When an O atom (bonded to 3 In and 1 Zn; 2.60 Å from the defect) at interstitial H (charge -1; as H on metal; nearest metals Zn at 1.7 Å, Zn at 1.9 Å, In at 2.2 Å, Ga at 2.7 Å and Ga at 3.1 Å) in amorphous InGaZnO4 (cooled at 3 K/ps) is calculated with r2SCAN (remark: such values missed their lab check; a learned potential made the glass; usually not the lowest form at this charge; includes a lasting rearrangement of the glass), the quadrupole coupling C_Q of ¹⁷O is -2.45 MHz and the field-gradient asymmetry η is 0.36. When an O atom (bonded to 2 In and 1 Ga; 3.63 Å from the defect) at an O vacancy holding one H (charge -1; as H on metal; the missing O was bonded to 1 In, 1 Ga and 1 Zn; nearest metals In at 2.2 Å, In at 2.6 Å, Ga at 3.3 Å, Zn at 3.6 Å and Ga at 3.8 Å) in amorphous In-Ga-Zn oxide (In:Ga:Zn = 2:1:1) is calculated with HSE06 on r2SCAN geometries (remark: such values missed their lab check; a learned potential made the glass; it may ionize in a larger cell; metals trap two of the electrons, and in HSE06 such forms are almost never as stable as charge +1; includes a lasting rearrangement of the glass), the quadrupole coupling C_Q of ¹⁷O is 4.53 MHz. We ran r2SCAN on an O atom (bonded to 2 In and 1 Ga; 3.90 Å from the defect) at interstitial H (charge -1; as a hydroxyl; nearest metals In at 2.6 Å, In at 2.7 Å, In at 2.8 Å, In at 2.9 Å and In at 3.1 Å) in a-In-Ga-O (cation ratio In:Ga = 3:1) (remark: such values missed their lab check; a learned potential made the glass; it may ionize in a larger cell; metals trap two of the electrons, and in HSE06 such forms are almost never as stable as charge +1) and found that its quadrupole coupling C_Q of ¹⁷O is 5.44 MHz and its field-gradient asymmetry η is 0.32. When an O atom (bonded to 1 Ga and 2 Zn; to 1 Ga and 3 Zn without the defect; 2.69 Å from the defect) at an O vacancy holding one H (charge +1; as H on metal; the missing O was bonded to 1 In, 1 Ga and 2 Zn; nearest metals Ga at 1.9 Å, Zn at 2.0 Å, In at 2.5 Å, Zn at 2.6 Å and Zn at 3.3 Å) in amorphous In-Ga-Zn oxide (In:Ga:Zn = 1:1:4) is calculated with HSE06 on r2SCAN geometries (remark: such values missed their lab check; a learned potential made the glass; the sign means little, as η is near 1), the quadrupole coupling C_Q of ¹⁷O is -1.83 MHz. We ran r2SCAN on an O atom (bonded to 2 Ga and 1 Zn; 2.87 Å from the defect) at an O vacancy holding one H (charge +1; as H on metal; the missing O was bonded to 1 In, 1 Ga and 2 Zn; nearest metals Ga at 1.7 Å, Zn at 2.1 Å, Zn at 2.3 Å, In at 2.8 Å and Ga at 3.5 Å) in a-InGaZnO (In:Ga:Zn = 1:3:2) (remark: such values missed their lab check; a learned potential made the glass) and found that its quadrupole coupling C_Q of ¹⁷O is 4.10 MHz and its field-gradient asymmetry η is 0.22. When an O atom (bonded to 1 In, 1 Ga and 2 Zn; 3.18 Å from the defect) at an O vacancy (charge 0; the missing O was bonded to 2 In and 2 Zn; nearest metals In at 1.4 Å, Zn at 1.8 Å, Zn at 2.6 Å, In at 2.6 Å and Zn at 3.1 Å) in amorphous In-Ga-Zn oxide (In:Ga:Zn = 5:1:3) is calculated with LAK on r2SCAN geometries (remark: such values missed their lab check; a learned potential made the glass), the quadrupole coupling C_Q of ¹⁷O is 2.45 MHz. When an O atom (bonded to 3 In and 1 Zn; to 2 In and 1 Zn without the defect; 3.51 Å from the defect) at interstitial H (charge -1; as H on metal; nearest metals In at 1.9 Å, In at 2.3 Å, Zn at 2.6 Å, Zn at 2.9 Å and In at 3.2 Å) in a-In-Zn-O (cation ratio In:Zn = 5:1) is calculated with LAK on r2SCAN geometries (remark: such values missed their lab check; a learned potential made the glass; usually not the lowest form at this charge), the quadrupole coupling C_Q of ¹⁷O is -1.57 MHz. We ran LAK on r2SCAN geometries on an O atom (bonded to 3 Ga; 3.78 Å from the defect) at an O vacancy (charge +2; the missing O was bonded to 3 Ga; nearest metals Ga at 1.9 Å, Ga at 2.1 Å, Ga at 2.3 Å, Ga at 3.0 Å and Ga at 3.1 Å) in am-Ga2O3 (remark: such values missed their lab check; a learned potential made the glass; includes a lasting rearrangement of the glass) and found that its quadrupole coupling C_Q of ¹⁷O is 5.46 MHz. When an O atom (bonded to 3 Ga; 3.48 Å from the defect) at interstitial H (charge -1; as a hydroxyl; nearest metals In at 2.6 Å, In at 2.7 Å, Ga at 2.9 Å, Ga at 3.0 Å and Ga at 3.2 Å) in a-In-Ga-O (cation ratio In:Ga = 1:2) is calculated with r2SCAN (remark: such values missed their lab check; a learned potential made the glass; metals trap two of the electrons, and in HSE06 such forms are almost never as stable as charge +1; includes a lasting rearrangement of the glass), the quadrupole coupling C_Q of ¹⁷O is 5.84 MHz and the field-gradient asymmetry η is 0.70. When an O atom (bonded to 1 In and 2 Ga at 1.83 to 2.26 Å) in a-InGaZnO (In:Ga:Zn = 2:2:1) (quenched, defect-free, sample ID 2) is calculated with LAK on r2SCAN geometries (remark: such values missed their lab check; a learned potential made the glass), the quadrupole coupling C_Q of ¹⁷O is 5.49 MHz. When an O atom (bonded to 3 In; 3.70 Å from the defect) at an O vacancy (charge 0; the missing O was bonded to 3 In; nearest metals In at 1.9 Å, In at 2.4 Å, In at 3.1 Å, In at 3.7 Å and In at 3.8 Å) in amorphous In2O3 is calculated with LAK on r2SCAN geometries (remark: such values missed their lab check; a learned potential made the glass; the structure isn't a minimum in HSE06; it may ionize in a larger cell; includes a lasting rearrangement of the glass), the quadrupole coupling C_Q of ¹⁷O is -4.33 MHz. When an O atom (bonded to 2 Ga and 1 Zn; 2.75 Å from the defect) (the lower in coupling of 2 such) at an O vacancy (charge +2; the missing O was bonded to 1 Ga and 2 Zn; nearest metals Zn at 2.1 Å, Ga at 2.5 Å, Zn at 2.5 Å, Ga at 2.6 Å and Ga at 3.7 Å) in amorphous Ga-Zn oxide (Ga:Zn = 1:2) is calculated with HSE06 on r2SCAN geometries (remark: such values missed their lab check; a learned potential made the glass), the quadrupole coupling C_Q of ¹⁷O is 4.51 MHz. We ran HSE06 on r2SCAN geometries on an O atom (bonded to 2 Ga and 2 Zn; 3.98 Å from the defect) at interstitial H (charge -1; as a hydroxyl; nearest metals Zn at 2.4 Å, Zn at 2.6 Å, Ga at 2.7 Å, In at 2.8 Å and In at 2.8 Å) in a-InGaZnO (In:Ga:Zn = 4:2:3) (remark: such values missed their lab check; a learned potential made the glass; metals trap two of the electrons, and in HSE06 such forms are almost never as stable as charge +1) and found that its quadrupole coupling C_Q of ¹⁷O is -2.93 MHz. When an O atom (bonded to 1 In, 1 Ga and 1 Zn; to 2 Ga and 1 Zn without the defect; 2.63 Å from the defect) at interstitial H (charge -1; as H on metal; nearest metals Zn at 1.7 Å, Ga at 1.9 Å, Zn at 2.6 Å, Ga at 2.9 Å and In at 3.0 Å) in a-InGaZnO (In:Ga:Zn = 1:2:1) is calculated with r2SCAN (remark: such values missed their lab check; a learned potential made the glass; usually not the lowest form at this charge; includes a lasting rearrangement of the glass), the quadrupole coupling C_Q of ¹⁷O is -3.99 MHz and the field-gradient asymmetry η is 0.86. When an O atom (bonded to 2 In and 2 Zn; to 2 In and 1 Zn without the defect; 2.79 Å from the defect) at interstitial H (charge -1; as H on metal; nearest metals Ga at 1.6 Å, Zn at 2.5 Å, Ga at 2.7 Å, In at 2.9 Å and In at 3.3 Å) in a-InGaZnO (In:Ga:Zn = 1:4:1) is calculated with r2SCAN (remark: such values missed their lab check; a learned potential made the glass; usually not the lowest form at this charge; the sign means little, as η is near 1), the quadrupole coupling C_Q of ¹⁷O is -3.65 MHz and the field-gradient asymmetry η is 0.91. When an O atom (bonded to 2 In and 1 Ga at 1.89 to 2.10 Å) in amorphous In-Ga oxide (In:Ga = 1:1) (defect-free, quenched sample 2) is calculated with HSE06 on r2SCAN geometries (remark: such values missed their lab check; a learned potential made the glass), the quadrupole coupling C_Q of ¹⁷O is 4.37 MHz. When an O atom (bonded to 1 In and 3 Zn; 3.57 Å from the defect) at interstitial H (charge -1; as H on metal; nearest metals Zn at 1.8 Å, In at 1.8 Å, Ga at 2.3 Å, Zn at 2.6 Å and In at 3.5 Å) in amorphous In-Ga-Zn oxide (In:Ga:Zn = 3:1:2) is calculated with HSE06 on r2SCAN geometries (remark: such values missed their lab check; a learned potential made the glass; usually not the lowest form at this charge), the quadrupole coupling C_Q of ¹⁷O is -3.99 MHz. When an O atom (bonded to 3 In; to 3 In and 1 Zn without the defect; 2.95 Å from the defect) at an O vacancy holding two H (charge 0; as two H on metals; the missing O was bonded to 2 In and 1 Zn; nearest metals Zn at 1.9 Å, In at 2.0 Å, In at 2.1 Å, In at 3.1 Å and In at 3.4 Å) in a-In-Zn-O (cation ratio In:Zn = 1:1) is calculated with LAK on r2SCAN geometries (remark: such values missed their lab check; a learned potential made the glass; includes a lasting rearrangement of the glass), the quadrupole coupling C_Q of ¹⁷O is 4.83 MHz. When an O atom (bonded to 1 In and 3 Zn; 3.80 Å from the defect) at an O vacancy (charge +2; the missing O was bonded to 3 In and 1 Zn; nearest metals In at 2.0 Å, In at 2.2 Å, In at 2.6 Å, Zn at 2.8 Å and Zn at 2.9 Å) in a-In-Zn-O (cation ratio In:Zn = 1:3) is calculated with HSE06 on r2SCAN geometries (remark: such values missed their lab check; a learned potential made the glass; includes a lasting rearrangement of the glass), the quadrupole coupling C_Q of ¹⁷O is 2.32 MHz. When an O atom (bonded to 3 In at 2.10 to 2.20 Å) in amorphous In-Ga-Zn oxide (In:Ga:Zn = 10:1:1) (defect-free, quenched sample 4) is calculated with r2SCAN with semicore states (remark: such values missed their lab check; a learned potential made the glass), the quadrupole coupling C_Q of ¹⁷O is 5.22 MHz. We ran r2SCAN on an O atom (bonded to 2 In and 2 Zn; 2.43 Å from the defect) at an O vacancy holding one H (charge -1; as H on metal; the missing O was bonded to 2 In and 2 Zn; nearest metals Zn at 1.9 Å, In at 1.9 Å, Zn at 2.3 Å, In at 2.6 Å and Zn at 3.7 Å) in a-InGaZnO (In:Ga:Zn = 2:1:3) (remark: such values missed their lab check; a learned potential made the glass; it may ionize in a larger cell; metals trap two of the electrons, and in HSE06 such forms are almost never as stable as charge +1) and found that its quadrupole coupling C_Q of ¹⁷O is -1.48 MHz and its field-gradient asymmetry η is 0.80. We ran r2SCAN with semicore states on an O atom (bonded to 2 In, 1 Ga and 1 Zn at 1.87 to 2.44 Å) in a-InGaZnO (In:Ga:Zn = 1:1:2) (quenched, defect-free, sample ID 5) (remark: such values missed their lab check; a learned potential made the glass) and found that its quadrupole coupling C_Q of ¹⁷O is 4.78 MHz. When an O atom (of a hydroxyl; neighbours Ga at 1.85 Å (which has 4 O), In at 2.16 Å (4 O); H at 1.007 Å; 1.01 Å from the defect) at an O vacancy holding two H (charge +2; as one H on metal and a hydroxyl; the missing O was bonded to 2 In, 1 Ga and 1 Zn; nearest metals In at 1.6 Å, Ga at 2.4 Å, In at 2.5 Å, Zn at 2.8 Å and In at 3.7 Å) in a-InGaZnO (In:Ga:Zn = 4:1:1) is calculated with LAK on r2SCAN geometries (remark: such values missed their lab check; a learned potential made the glass), the quadrupole coupling C_Q of ¹⁷O is 5.41 MHz and the field-gradient asymmetry η is 0.70.